First-principles data

Formula & Space group & Case & Theory & Remark & Highest phonon wavenumber at q = 0 (without LO–TO splitting) [cm^-1] & measured \\
\hline
AuH & P6₃mc, #186 & - & optB88-vdW & without LO-TO splitting & 921 & - \\
Sc₄As₂SbSe & P2/m, #10 & - & PET-OMat-S (machine-learned potential) & without LO-TO splitting & 260 & - \\
hexagonal close-packed Sn & - & - & SevenNet-l3i5 (machine-learned potential) & without LO-TO splitting & 72 & Sn (β-Sn, I41/amd): highest zone-centre phonon 132.5 cm⁻¹ (Γ5 mode, neutron scattering) \\
GaCdBi₂ & Fm3̄m, #225 & - & DFT-LDA & without LO-TO splitting & 89 & - \\
C₄H₁₀N₂O₄ & P2₁2₁2₁, #19 & - & r2SCAN+D3(BJ) & without LO-TO splitting & 3587 & - \\
NaBrF₆ & R3̄m, #166 & - & optB88-vdW & without LO-TO splitting & 552 & - \\
LuAuPd₄ & F4̄3m, #216 & - & PET-OMat-S (machine-learned potential) & without LO-TO splitting & 301 & - \\
AuCuZn₂ & Pmmn, #59 & -2.4% biaxial (001) strain at constant perpendicular cell length & GGA-PBEsol & without LO-TO splitting & 235 & - \\
Bi₂Sb₂Se₃Te₃ & Imm2, #44 & - & PET-OMat-S (machine-learned potential) & without LO-TO splitting & 149 & - \\
Cu₃Co₂PtNi₂ & Fmmm, #69 & - & PET-OMat-S (machine-learned potential) & without LO-TO splitting & 275 & - \\
K₂CdPb & Cmcm, #63 & - & SG4 & without LO-TO splitting & 161 & - \\
Pt₅CuP & P4/mmm, #123 & - & PET-MAD-S 1.6 (machine-learned potential) & without LO-TO splitting & 328 & - \\